formula & symmetry & system & functional & atomic volume [Å^3/atom] \\
\hline
PbCd2SSe2 & Cm & - & DFT (LDA) & 28.8 \\
CdZrO3 & Pnma & at 10 GPa & DFT-HSE06 & 12.0 \\
Nb$_2$Co$_3$Cu & R$\bar{3}$m & ε$_{biax}$ = -1% in the (10$\bar{1}$0) plane & SevenNet-0 (machine-learned potential) & 12.8 \\
Sc$_2$SeTe$_2$ & R3m & ε$_{biax}$ = +2.4% in the (0001) plane & rev-vdW-DF2 & 28.3 \\